DFT results

r²SCAN+rVV10 gives Hf0.5Zr0.5O2 (polar orthorhombic Pca2₁) doped with Y on 6.25% of the cation sublattice and charge-balanced by vacancies on 1.56% of O sites (ε = +2% (biaxial), (111) film, Hf15Zr15Y2O63 SQS supercell, uniform P reversal, oxygen moving across the cation planes via a Pbcm structure) a volume per cation site (at the transition state) of 34.09 Å³ and a theoretical band gap (at the transition state) of 3.93 eV.
r²SCAN+rVV10 predicts that Gd-doped m-HfO2 (P21/c), 12.5 cat% Gd, with 3.12% compensating O vacancies (in-plane lattice fixed to the polar phase's (001) plane at +2% biaxial strain, most stable orientation of this phase, one Hf28Gd4O62 special quasirandom structure) has a volume per cation site of 35.26 Å³ and a mean in-plane stress (positive if tensile) of 0.2 GPa.
r²SCAN+rVV10 gives antipolar o-ZrO2 (Pbca) with Ce substituted at 6.25% of the cation sites (in-plane lattice fixed to the polar phase's (111) plane at +3% biaxial strain, most stable orientation of this phase, one Zr30Ce2O64 special quasirandom structure) a volume per cation site of 35.34 Å³ and a mean in-plane stress (positive if tensile) of 10.2 GPa.
r²SCAN+rVV10 predicts that HfO2 (polar orthorhombic Pca2₁) doped with Sr on 3.12% of the cation sublattice and charge-balanced by vacancies on 1.56% of O sites (biaxially strained (+2%) (111) film, single Hf31SrO63 SQS, coherent polarization reversal through the tetragonal structure) (remark: the tetragonal structure is no minimum here, so the path may pass by others) has a volume per cation site (at the transition state) of 33.78 Å³ and a theoretical band gap (at the transition state) of 4.57 eV.
r²SCAN+rVV10 predicts that layered hexagonal (held flat) GaN with Ca on 12.5% of the cation sites and Zr on 12.5% of the cation sites (stress-free, one quasi-random Ga36Ca6Zr6N48 cell) has a volume per cation site of 24.17 Å³ and a c/a ratio of 1.362.
r²SCAN+rVV10 predicts that ZrO2 in the polar orthorhombic Pca2_1 structure with V replacing 12.5% of the cations and 3.12% of the cation sites left empty for charge compensation (stress-free, single Zr27V4O64 special quasirandom structure, lowest-barrier path found without constraints for polarization reversal in 32 formula units) has a volume per cation site (at the transition state) of 33.86 Å³ and a theoretical band gap (at the transition state) of 2.04 eV.
r²SCAN+rVV10 predicts that Pca2₁ Hf0.5Zr0.5O2 with 6.25% Sc on cation sites and 3.12% F on anion sites (zero external stress, random alloy modelled by one Hf15Zr15Sc2O62F2 SQS) has a volume per cation site of 33.49 Å³ and a mean polar displacement of the anions from their fluorite sites of 0.285 Å.
r²SCAN+rVV10 gives polar orthorhombic (Pca21) Hf0.5Zr0.5O2 with Al on 12.5% of the cation sites and F on 6.25% of the anion sites (stress-free, one quasi-random Hf14Zr14Al4O60F4 cell) (remark: a more distorted form of the stress-free polar phase is lower) a volume per cation site of 33.22 Å³ and a mean polar displacement of the anions from their fluorite sites of 0.196 Å.
r²SCAN+rVV10 gives t-phase HfO2 (space group P42/nmc) (pinned to the (001) surface mesh of the polar phase at +1% biaxial strain, own lowest-energy film orientation) a volume per cation site of 33.64 Å³ and a mean in-plane stress (positive if tensile) of 4.6 GPa.
r²SCAN+rVV10 predicts that antipolar orthorhombic Pbca ZrO2 with a barium cation fraction of 3.12% and a compensating oxygen-vacancy concentration of 1.56% of O sites (in-plane lattice fixed to the polar phase's (111) plane at -3% biaxial strain, most stable orientation of this phase, one Zr31BaO63 special quasirandom structure) has a volume per cation site of 32.97 Å³ and a mean in-plane stress (positive if tensile) of -10.7 GPa.
r²SCAN+rVV10 gives the layered hexagonal polymorph of Al0.75Sc0.25N (kept unbuckled) containing 2.08% zinc in its cation sublattice and 2.08% oxygen in its anion sublattice (zero external stress, random alloy modelled by one Al35Sc12ZnN47O SQS) a volume per cation site of 21.25 Å³ and a c/a ratio of 1.254.
r²SCAN+rVV10 predicts that wurtzite GaN with Zn on 8.33% of the cation sites and Si on 8.33% of the cation sites (stress-free, one quasi-random Ga40Zn4Si4N48 cell, uniform polarization reversal through the layered hexagonal structure) has a volume per cation site (at the transition state) of 21.81 Å³, a c/a ratio (at the transition state) of 1.413 and a theoretical band gap (at the transition state) of 1.91 eV.